formula & case & theory & remark & energy of substitution [eV] \\
\hline
L12 Pt₃Co & Ti_Co defect, 1/8 substitution & r2SCAN & doubtful: it includes the strain energy of another functional's geometry & -3.17 \\